{"formula": "the reaction CH3CCHC(CH3)O* → CH3CCHCCH3* + O* on Al-terminated RuAl(100)", "xc": "optB88-vdW//rev-vdW-DF2", "remark": "not checked against measurements", "ΔrE for separately adsorbed species [eV]": -0.52}
{"formula": "elementary step NH3* → NH2* + H* on O-covered Mo(110) with 8.0 preadsorbed O atoms per nm²", "case": "1.12 nm² cell", "xc": "optB88-vdW//rev-vdW-DF2", "remark": "not checked against measurements", "ΔrE for separately adsorbed species [eV]": -0.25}
{"formula": "scission of SiH2Cl2* into SiHCl2* and H* on the (100) face of the δ phase of Ni2Si terminated by Ni (axes b < a < c)", "xc": "RPBE//rev-vdW-DF2", "remark": "not checked against measurements", "ΔrE for separately adsorbed species [eV]": -0.07}
{"formula": "bare Ge(111), with adatoms and rest atoms (2×2)", "case": "etch step NF3(g) → F (on 1 Ge) + NF2 (near the surface, with no covalent bond to it) (NF3 breaking its N-F bond), 1.66 nm² cell", "xc": "RPBE//r2SCAN+rVV10", "remark": "not checked against measurements; the path was followed in a higher electronic state", "reaction energy with the separated reactants as the zero of energy [eV]": -1.42}